r²SCAN predicts that Y2Si2O7 (P21/m) has a density of states effective mass for electrons of 0.67 m₀, a Nc at 300 K of 1.4e+19 per cm³, an energy distance from the lowest conduction band to the next of 0.75 eV, a hole effective mass mh* of 3.3 m₀, an effective hole mass for density of states calculations of 3.0 m₀ and an effective DOS Nv (T = 300 K) of 1.3e+20 per cm³.
r²SCAN predicts that Ba2In4Ga3Al (P-4m2, tetragonal) has a ΔHf of -0.5 eV/atom.
r²SCAN gives Nd3Si2O8Cl (C2/c) a mean Bader charge on neodymium atoms of 2.29 e, a mean Bader charge on silicon atoms of 3.30 e, a mean Bader charge on oxygen atoms of -1.59 e and a mean Bader charge on chlorine atoms of -0.75 e.
r2SCAN+rVV10 gives La6P2NTe3 (C2/m, monoclinic) a per-atom electron population of the occupied N(2p) states of 4.0, a band center ε_2p − EF of occupied N states of -2.68 eV, a per-atom electron population of the occupied Te(5s) states of 1.6, a band center ε_5s − EF of occupied Te states of -11.66 eV, a per-atom electron population of the occupied Te(5p) states of 4.4 and a band center ε_5p − EF of occupied Te states of -3.35 eV.
r²SCAN gives Cu2MgO4 (I4_1/amd, tetragonal) an elastic tensor component C11 of 263 GPa, an elastic tensor component C12 of 58.8 GPa, an elastic tensor component C13 of 45.8 GPa, an elastic tensor component C33 of 69.3 GPa, an elastic tensor component C44 of 29.1 GPa and an elastic tensor component C66 of 5.1 GPa.
r²SCAN predicts that Rb2Mg5P4 (Cmcm) has an electric field gradient Vzz at Rb of 3.27 ×10²¹ V/m², a ηQ(Rb) of 0.34, a size of the Rb NMR quadrupolar coupling CQ of 10.6 MHz and a max. NQR freq. (Rb) of 5.38 MHz.
r²SCAN predicts that CaCu5Si2 (Immm, orthorhombic) has a per-atom electron population of the occupied Cu(3d) states of 9.7, a band center ε_3d − EF of occupied Cu states of -3.36 eV, a per-atom electron population of the occupied Si(3p) states of 3.6 and a band center ε_3p − EF of occupied Si states of -3.41 eV.
r²SCAN predicts that HoOsB2 (Pnma, orthorhombic) has a per-atom electron population of the occupied Ho(5d) states of 2.2, a band center ε_5d − EF of occupied Ho states of -3.17 eV, a per-atom electron population of the occupied Os(5d) states of 6.8, a band center ε_5d − EF of occupied Os states of -3.22 eV, a per-atom electron population of the occupied B(2p) states of 2.5 and a band center ε_2p − EF of occupied B states of -4.36 eV.
r²SCAN gives L10 VIr (P4/mmm, tetragonal) a density of states at the Fermi energy including spin-orbit interaction of 0.82 per eV per atom and an atomization energy per atom with SOC of 6.07 eV/atom.
r²SCAN gives Ba3La4O9 (R3, rhombohedral) an elastic tensor component C11 of 147 GPa, an elastic tensor component C12 of 81.6 GPa, an elastic tensor component C13 of 58.4 GPa, an elastic tensor component C33 of 154 GPa, an elastic tensor component C44 of 23.4 GPa and an elastic tensor component C14 of 1.5 GPa.
r²SCAN predicts that MnPt6In (Fm-3m, cubic) has an elastic tensor component C11 of 290 GPa, an elastic tensor component C12 of 185 GPa and an elastic tensor component C44 of 91.6 GPa.
r²SCAN predicts that Ca6AgGa (I4/mmm, tetragonal) has a hyperbolic bandwidth of 0.00 eV and an avg. Im ε_inter for λ from 800 to 2500 nm of 27.
r2SCAN+rVV10 gives C10H6CuN4NiS4 (P4_2/mmc, tetragonal) a mean Bader charge on copper atoms of 1.07 e, a mean Bader charge on nickel atoms of 0.54 e, a mean Bader charge on nitrogen atoms of -1.31 e, a mean Bader charge on hydrogen atoms of 0.15 e and a mean Bader charge on sulfur atoms of -0.09 e.
r2SCAN+U predicts that NiAu2GaO6 (C2/c) has an elastic tensor component C44 of 38.5 GPa, an elastic tensor component C55 of 72.0 GPa, an elastic tensor component C66 of 105 GPa, an elastic tensor component C15 of 85.5 GPa, an elastic tensor component C25 of 13.4 GPa and an elastic tensor component C35 of 10.2 GPa.
r2SCAN+U gives LaMnGeO5 (P-1, triclinic) an electron effective mass m* of 3.00 m₀.
HSE06 predicts that Nb2MoTe6 (C2/m, monoclinic) has a calculated band gap with SOC of 0.00 eV.
r2SCAN+rVV10 predicts that Bi2ZnTiO6 (Cm, monoclinic) has a per-atom electron population of the occupied Bi(6s) states of 1.7, a centre of gravity of the occupied Bi 6s states with respect to the top of the valence band of -9.27 eV, a per-atom electron population of the occupied Bi(6p) states of 1.4, a centre of gravity of the occupied Bi 6p states with respect to the top of the valence band of -4.39 eV, a per-atom electron population of the occupied Zn(3d) states of 9.9 and a centre of gravity of the occupied Zn 3d states with respect to the top of the valence band of -4.91 eV.
r²SCAN predicts that Sc2NbCu (P4/mmm) has a wavelength of the dip in R(λ) of 460 nm and a reflectivity at the dip of 48 %.
r2SCAN shifted to the HSE06 gap predicts that ZrNF (P2_1/c, monoclinic) has a refractive index at 589 nm normal to the bc plane of 2.04, a refractive index at 589 nm for light polarized along c of 2.56 and an index of refraction for b-polarized light (589 nm) of 2.58.
r²SCAN gives Ca2MgIr4Ga3 (P-4m2, tetragonal) a per-atom electron population of the occupied Ir(5d) states of 8.4, a band center ε_5d − EF of occupied Ir states of -2.14 eV, a per-atom electron population of the occupied Ga(4s) states of 1.3, a band center ε_4s − EF of occupied Ga states of -6.90 eV, a per-atom electron population of the occupied Ga(4p) states of 2.4 and a band center ε_4p − EF of occupied Ga states of -3.21 eV.
r²SCAN gives Mg5Pd6Pt (Immm) an avg. Im ε_inter for λ from 800 to 2500 nm of 35.
r²SCAN gives La(SeO3)F (P2_1/c, monoclinic) an average QTAIM atomic volume of La of 18.1 Å³, an average QTAIM atomic volume of Se of 14.6 Å³, an average QTAIM atomic volume of O of 15.2 Å³ and an average QTAIM atomic volume of F of 14.2 Å³.
r2SCAN+U gives BaPu2Cl8 (Cm, monoclinic) a ΔHf of -2.6 eV/atom.
r²SCAN predicts that ordered Ca3Ga0.5Al0.5 (I4/mmm, tetragonal) has a size of the Al NMR quadrupolar coupling CQ of 2.17 MHz and a max. NQR freq. (Al) of 0.652 MHz.